{"formula": "encounter complex in the gas-phase protolytic reaction of BCl₂NH₂ with NH₃ yielding BCl(NH₂)₂ and HCl", "case": "singlet", "xc": "ωB97X-D3(BJ)", "length of the B–Cl bond that is cleaved in the reaction [Å]": 1.86, "bond order (Mayer) of the B–Cl bond broken on going from reactants to products": 1.14, "length of the H–N bond that is cleaved in the reaction [Å]": 1.02, "bond order (Mayer) of the H–N bond broken on going from reactants to products": 0.95, "separation of the boron and nitrogen atoms between which the reaction forms a bond [Å]": 1.65, "Mayer bond order of the new B–N bond made by the reaction": 0.74}
{"formula": "gas-phase reaction BCl₂CH₃ + HCl → BCl₃ + CH₄", "xc": "ωB97X-D3(BJ)", "length of the newly formed B–Cl bond in the first product [Å]": 1.74, "Mayer bond order between the newly bonded B and Cl atoms in the first product": 1.33, "q_Hirshfeld(B) in product 1 [e]": 0.16, "new H–C bond length in the second product [Å]": 1.10, "Mayer bond index for the H-C bond formed in the second product": 1.00}
{"formula": "gas-phase protonolysis TS for BCl₃ + HBr → BBrCl₂ + HCl", "case": "singlet path", "xc": "ωB97X-D3(BJ)", "r(B–Cl) for the bond being broken [Å]": 1.98, "Mayer bond index of the breaking B···Cl bond": 0.83, "r(H–Br) for the bond being broken [Å]": 1.69, "Mayer bond index of the breaking H···Br bond": 0.48, "length of the developing boron–bromine bond [Å]": 2.17, "Mayer bond order of the incipient B···Br bond": 0.80}
{"formula": "TS of the ligand exchange SnCl₂(g) + BBr₃(g) → SnBrCl(g) + BBr₂Cl(g)", "case": "singlet path, step 2 of 2", "xc": "ωB97X-D3(BJ)", "separation of the boron and chlorine atoms between which the reaction forms a bond [Å]": 1.80, "Mayer bond order of the new B–Cl bond made by the reaction": 1.13}
{"formula": "gas-phase addition Nb((CH₃)₃CN)(N(CH₃)₂)3 + BCl₃ → Nb(BCl₂NC(CH₃)₃)(N(CH₃)₂)3Cl", "xc": "ωB97X-D3(BJ)", "remark": "a species has a lower, rearranged form", "r(B···Cl) in the product (cleaved bond) [Å]": 3.58, "Mayer bond index for the cleaved B-Cl bond in the product": 0.00, "interatomic distance R(Nb-Cl) of the newly created bond in the product [Å]": 2.46, "Nb-Cl Mayer BO (bond formed, product)": 1.04, "interatomic distance R(B-N) of the newly created bond in the product [Å]": 1.36, "B-N Mayer BO (bond formed, product)": 1.56}
{"formula": "ligand-exchange intermediate for MoH(O)₂Cl(g) + BH₃(g) → MoH₂(O)₂(g) + BH₂Cl(g)", "case": "singlet, with both the old and the new bonds", "xc": "ωB97X-D3(BJ)", "separation of the boron and chlorine atoms between which the reaction forms a bond [Å]": 1.90, "Mayer bond order of the new B–Cl bond made by the reaction": 0.78}